DFT results

Mg2LaZn3 (space group P6/mmm, hexagonal) by DFT (PBEsol) -> ab-plane ρ × λ 18.39 10⁻¹⁶ Ω m², ρλ along the c-axis 11.65 10⁻¹⁶ Ω m², ν_VRH 0.230, polycrystalline P-wave velocity 4.526 km/s, shear sound speed (polycrystalline) 2.682 km/s, Debye temperature from elastic constants 326.7 K
CaCu2Sn (space group R-3m, rhombohedral) by DFT (PBEsol) -> ab-plane ρ × λ 14.96 10⁻¹⁶ Ω m², ρλ along the c-axis 33.03 10⁻¹⁶ Ω m², ν_VRH 0.275, polycrystalline P-wave velocity 3.980 km/s, shear sound speed (polycrystalline) 2.216 km/s, Debye temperature from elastic constants 270.3 K
PtCuAg2 (space group P4mm) by DFT (r2SCAN) -> ab-plane ρ × λ 8.832 10⁻¹⁶ Ω m², ρλ along the c-axis 12.53 10⁻¹⁶ Ω m²
ScRhPt2 (space group P4/mmm) by DFT (r2SCAN) -> ab-plane ρ × λ 7.833 10⁻¹⁶ Ω m², ρλ along the c-axis 7.639 10⁻¹⁶ Ω m²
Ti3InZn2 (space group P4/mmm, tetragonal) by DFT (PBEsol) -> ab-plane ρ × λ 8.444 10⁻¹⁶ Ω m², ρλ along the c-axis 24.49 10⁻¹⁶ Ω m², ν_VRH 0.298, polycrystalline P-wave velocity 5.334 km/s, shear sound speed (polycrystalline) 2.863 km/s, Debye temperature from elastic constants 377.4 K
Ta2InAl (space group I-4m2), on the lattice of Zr2InAl by DFT (PBEsol) -> ab-plane ρ × λ 18.62 10⁻¹⁶ Ω m², ρλ along the c-axis 7.945 10⁻¹⁶ Ω m²
Sc2CuGa (space group P4/mmm) by DFT (PBEsol) -> ab-plane ρ × λ 10.87 10⁻¹⁶ Ω m², ρλ along the c-axis 11.32 10⁻¹⁶ Ω m², ν_VRH 0.287, polycrystalline P-wave velocity 5.387 km/s, shear sound speed (polycrystalline) 2.943 km/s, Debye temperature from elastic constants 376.7 K
Ta2Mo3Ni (space group R-3m) by DFT (PBEsol) -> ab-plane ρ × λ 9.012 10⁻¹⁶ Ω m², ρλ along the c-axis 10.45 10⁻¹⁶ Ω m², ν_VRH 0.358, polycrystalline P-wave velocity 5.252 km/s, shear sound speed (polycrystalline) 2.470 km/s, Debye temperature from elastic constants 331.6 K
Y3Sb2S (space group P-3m1, trigonal) by DFT (PBEsol) -> ab-plane ρ × λ 22.76 10⁻¹⁶ Ω m², ρλ along the c-axis 48.34 10⁻¹⁶ Ω m², ν_VRH 0.253, polycrystalline P-wave velocity 4.768 km/s, shear sound speed (polycrystalline) 2.742 km/s, Debye temperature from elastic constants 307.1 K
SiP (space group I4mm), on the lattice of GeP by DFT (r2SCAN) -> ab-plane ρ × λ 8.187 10⁻¹⁶ Ω m², ρλ along the c-axis 66.90 10⁻¹⁶ Ω m²
La4SnP (space group P4/mmm) by DFT (PBEsol) -> ab-plane ρ × λ 20.07 10⁻¹⁶ Ω m², ρλ along the c-axis 22.68 10⁻¹⁶ Ω m², ν_VRH 0.409, polycrystalline P-wave velocity 3.324 km/s, shear sound speed (polycrystalline) 1.301 km/s, Debye temperature from elastic constants 139.0 K
YAuP (space group P-6m2, hexagonal) by DFT (r2SCAN) -> ab-plane ρ × λ 16.23 10⁻¹⁶ Ω m², ρλ along the c-axis 13.29 10⁻¹⁶ Ω m²